[harmonic transition-state theory on RPBE//rev-vdW-DF2] SiCl₃(ads) → SiCl₂(ads) + Cl(ads) on the Ni(111) surface: log10(kf/s⁻¹) at 200 °C = 11.7, log10(kf/s⁻¹) at 300 °C = 11.8, log10(kf/s⁻¹) at 400 °C = 11.9, log10 kb (s⁻¹ per site, unit coverages) at 300 °C = 6.9
[HSE06 on r2SCAN+rVV10 geometries] anatase TiO2 with 1 Mg for Ti and 2 interstitial H in 8 formula units, lowest arrangement found, stress-free (remark: the same calculation in r2SCAN+rVV10 missed its lab check; these methods wrongly put other TiO2 phases below rutile): total-energy difference (this phase minus rutile) = -37.7 meV per formula unit
[r2SCAN + harmonic transition-state theory] Si2N• center near the Si₂N₂O/Si(001) interface, 0.9 Å into the amorphous Si2N2O from interface 1, total charge -1, reaction: N-H + H in a bond of the channel → bare N + H2 (remark: one path at one site in one model; the bonds that change differ from those named; only H's modes are counted; no tunnelling; not checked against measurements): KIE (kH/kD) of the forward reaction at 125 °C = 4.8, KIE (kH/kD) of the forward reaction at 400 °C = 2.6, reverse H/D kinetic isotope effect at 125 °C = 2.3, reverse H/D kinetic isotope effect at 400 °C = 2.1
[r2SCAN ΔSCF on r2SCAN+rVV10 geometries] bare (111)-oriented copper surface, Br atom (bonded to Al) of intact adsorbed AlBr3, adsorbed at an areal density of 1.14/nm² (remark: its lab check passed, but had no case like this): BE(Br 3d5/2) relative to the Fermi edge with single-line experimental calibration = 68.99 eV